Calculated properties

## gaseous NbF5(NH3), name: amminepentafluoroniobium
ωB97X-D3(BJ) results
Nb partial atomic charge (Hirshfeld): 1.03 e
algebraically smallest Hirshfeld charge of an individual fluorine atom: -0.27 e
maximum Hirshfeld atomic charge q_max(F): -0.23 e
sum of Hirshfeld atomic charges over the NH3 ligand: 0.27 e

## Si [Fd-3m], recoiling Si atom, bonded to 4 Si, 144-atom cell at 0 K, kicked along [-0.49 -1 -0.87], 56° from pointing at a bonded neighbour, on a line that passes 1.4 Å from the Si atom 3.6 Å ahead, one trajectory after a recoil of 18.8 eV
r²SCAN results
remark: not checked against measurements
trajectory maximum of E_pot − E_pot(perfect crystal): 14.85 eV

## hydroxylated ZrO₂(1̄11) in the monoclinic phase, with 4.5 bridging OH/nm², tricarbonyl(trimethylenemethane)ruthenium adsorbed on a full inhibitor layer of butanethiol (bound by BuSH + OH* → C4H9S* + H2O; 3.0 per nm²), less one molecule per cell,, simulation cell cross-section 1.33 nm²
ωB97M-V//r2SCAN+rVV10 results
remark: not checked against measurements
energy change on adsorption of the intact molecule (negative if bound): -1.06 eV

## surface step CH₃CH(CH₃)O* + N₂H₄* → CH₃CH(CH₃)OH* + NH₂NH* on the N/Ti-terminated (100) face of TiN
rev-vdW-DF2 results
remark: this method missed its lab check; a lower minimum lies just before the saddle; the top lies below the separated reactants or products
energy barrier measured from the isolated adsorbed reactants: 0.43 eV

## P42/nmc tetragonal Hf₀.₇₅Zr₀.₂₅O₂, La on 12.5% of cation sites, compensating O vacancies on 3.12% of O sites, no applied stress, one SQS realization with cell contents Hf₂₁Zr₇La₄O₆₂
LDA results
remark: not checked against measurements; the tetragonal cell is distorted, and is tetragonal only on average; nearer to cubic than to tetragonal
pseudocubic lattice parameter, shortest axis: 5.094 Å
second-longest pseudocubic lattice parameter: 5.105 Å
longest pseudocubic lattice constant: 5.113 Å

## the gas-phase reaction TeH(OEt) → Te + EtOH
transition-state theory on PBE0-D3(BJ) results
remark: not checked against measurements; the products need a change of spin
lg(k∞/s⁻¹) at T = 200 °C: -4.2
lg(k∞/s⁻¹) at T = 300 °C: -1.2
lg(k∞/s⁻¹) at T = 400 °C: 1.0

## uncovered (111) face of iridium, Ta atom (bonded to 5 N, and to 2 Ir of the surface) of intact adsorbed Ta(NMe2)5, areal coverage of 0.98 per square nanometer
RPBE ΔSCF on r2SCAN+rVV10 geometries results
remark: not checked against measurements; partly dissociated, with a bond stretched by over 18%; less sure for a transition metal in a compound
core-level Ta 4f7/2 binding-energy shift (relative to Ta bonded to 5 N in gaseous Ta(NMe2)5, after adding the adsorbate-free surface's work function): 0.49 eV

## alpha-quartz O₂Si [#154], Arᵢ center, chemical potentials referenced to the elemental phases
rev-vdW-DF2 with HSE06 band edges results
remark: a lower state may be missing; not checked against measurements
energy of defect formation with the Fermi level at the gap centre: 2.86 eV
energetically most favorable charge state, Fermi level halfway between VBM and CBM: 0.00 e

## Si on W's site in free-standing monolayer 2H-WS2
r2SCAN+rVV10 with spin–orbit coupling results
remark: such values missed their lab check
(−/2−) defect level above the top of the valence band: 1.75 eV
(−/2−) defect level below the bottom of the conduction band: -0.04 eV
charge-state transition energy E(-1/-2) on the absolute vacuum scale: -3.97 eV

## single Zr atom on freestanding pristine monolayer 1T-PtSe₂, at the preferred binding site
r2SCAN+rVV10 results
distance from the sheet's mid-plane: 0.30 Å
Bader charge of Zr: 1.99 e
Hirshfeld magnetic moment of Zr: 0.00 μB
total magnetization: 0 μB
distance of closest approach between Zr and Pt atoms: 2.51 Å
distance of closest approach between Zr and Se atoms: 2.58 Å

## wurtzite GaN, B_Ga-F_N associate, charge +2, Cs symmetry, local vibrational mode: the 5th highest of 9, mostly of atoms other than the defect's B and F, in a phonon gap
r²SCAN results
remark: its lab check passed, but had no case like this
change in harmonic vibrational frequency upon ¹⁵N labeling of one ¹⁴N located 1.53 Å from the B of the defect: -8.6 cm⁻¹

## InGaZnO₄ in the amorphous state, In atom (neighbours O at 2.01, 2.05, 2.08, 2.30 and 2.34 Å; nearest metal Ga at 3.14 Å; 4.95 Å from the defect) at an O vacancy holding two H (charge +1; as two H on metals; the missing O was bonded to 1 Ga and 2 Zn; nearest metals Zn at 1.7 Å, Zn at 2.6 Å, Ga at 3.5 Å, Zn at 3.5 Å and Zn at 3.5 Å)
r²SCAN results
remark: a learned potential made the glass; this method's Ga and In couplings were 30 to 70% too small in two measured radicals; the isotropic part lacks core polarization; this form is never the stable one in HSE06
isotropic hyperfine constant A_iso of ¹¹⁵In: 15.3 MHz
principal value of A(¹¹⁵In) with the smallest magnitude: 14.6 MHz
¹¹⁵In HFCC (intermediate-magnitude principal component): 14.6 MHz
principal value of A(¹¹⁵In) with the largest magnitude: 16.7 MHz

## reaction [Co(C₄H₅O₆)(H₂O)₄]⁺ ⇌ [Co(C₄H₄O₆)(H₂O)₃] + H₂O + H⁺ in aqueous solution, ligand, in any protonation state: L-tartrate
r2SCAN-D4/SMD//B3LYP-D4 with no outer waters and a literature proton hydration energy results
remark: the same calculation in ωB97M-V/SMD missed its lab check; the method's mean absolute error on like measurements is 4.0 log units
−log Ka at 25 °C: -0.3

## oxygen-vacancy–nitrogen complex near the interface of an amorphous Al₂O₃ film on amorphous In₃GaZn₂O₈, depth in a-Al₂O₃ = 0.4 Å, relative to interface 2
HSE results
remark: one site in one model; one charge is only metastable; includes a wider rearrangement of the stack; this method missed its lab check
+2/+1 trap level above the valence band edge of amorphous In₃GaZn₂O₈: 2.42 eV

## Mo(cyclo[C(CHCH₃)CHCHCHCH]) on the Mo(110) surface
r2SCAN+rVV10//rev-vdW-DF2 results
remark: the same calculation in rev-vdW-DF2 missed its lab check
formation energy, ΔE_form, using solid Mo, CH₄ gas and H₂ gas as references: 6.41 eV

## dissociation of CH₂FI into CH₂I and F in the gas phase
B2GP-PLYP-D3(BJ)//ωB97X-D3(BJ) results
remark: not checked against measurements
BDE at 0 K: 4.52 eV

## SrTiO₃ in its perovskite form, (110) film at -1% biaxial strain, space group Imm2, pseudocubic axes a ≤ b, single domain at 0 K and fixed strain
r2SCAN+rVV10 with PBEsol's Born charges and ε∞ results
remark: this method missed its lab check; functionals disagree on whether it's polar; seems to include a switch that may be irreversible; the cell is polar, so this may be a frozen ferroelectric's response; omits the quantum motion that keeps real SrTiO3 non-polar
relative permittivity normal to the film between −1 and +1 MV/cm: 253
field-induced polarization perpendicular to the film at 1 MV/cm, for the stiffer field polarity: 16.10 μC/cm2
electrostatic energy density stored at 1 MV/cm in the dielectrically stiffer direction along the film normal: 5.55 J/cm³

## gas-phase dissociation GeCl(OEt) → GeCl + OEt
B2GP-PLYP-D3(BJ)//ωB97X-D3(BJ) results
remark: not checked against measurements; a structure keeps a stray imaginary mode
BDE at 0 K: 4.00 eV

## HCOOH on the fully Si–H terminated 4H-SiC(0001) surface, intact molecule, surface coverage 1.02 nm^-2
r2SCAN+rVV10 results
net Bader charge of the adsorbate: -0.02 e
VL shift upon adsorption: -0.02 eV

## gaseous GaCpMe, name: (cyclopentadienyl)(methyl)gallium
binary-encounter-Bethe (BEB) theory on Hartree-Fock orbitals with an ωB97M-V threshold results
remark: not checked against measurements
electron-impact ionization rate constant (Maxwellian EEDF, Te = 2 eV): 1.2e-15 m³/s
electron-impact ionization rate constant (Maxwellian EEDF, Te = 3 eV): 6.3e-15 m³/s
electron-impact ionization rate constant (Maxwellian EEDF, Te = 5 eV): 3.1e-14 m³/s
electron-impact ionization rate constant (Maxwellian EEDF, Te = 10 eV): 1.3e-13 m³/s

## CH2N adsorbed on Al/Ni-terminated NiAl(110)
rev-vdW-DF2 results
remark: this method missed its lab check
ΔE_form with CH₄, NH₃ and H₂ gases as the energy reference: 1.21 eV

## dissociation of MoFCl₂ into MoCl₂ and F in the gas phase
r2SCAN-D4//ωB97X-D3(BJ) results
remark: not checked against measurements
BDE at 0 K: 5.29 eV

## amorphous indium gallium zinc oxide with an atomic ratio of In:Ga:Zn = 5:1:3, O atom (of a hydroxyl; neighbours In at 2.09 Å (which has 6 O), In at 2.15 Å (6 O); H at 1.002 Å; 1.0 Å from the defect) at interstitial H (charge +1; as a hydroxyl; nearest metals In at 2.5 Å, In at 2.5 Å, In at 3.0 Å, In at 3.0 Å and In at 3.0 Å)
r2SCAN with half a core hole results
remark: such values missed their lab check; a learned potential made the glass
O K-edge onset energy relative to that of the same atom in the defect-free cell: 1.71 eV
E_centroid(with defect) − E_centroid(without defect) for the same atom's O K-edge absorption: 1.79 eV

## Zn-substituted anatase TiO₂ with 1 Zn on the Ti sublattice and 1 vacancy on the O sublattice per 8 f.u., most stable configuration found, cell and ions fully relaxed, Cm symmetry
r2SCAN+rVV10 results
remark: not checked against measurements
average bond length at the Ti sites: 1.915 Å
effective coordination number (ECN) of titanium: 5.4
average bond length at the Zn sites: 2.005 Å
effective coordination number (ECN) of zinc: 4.4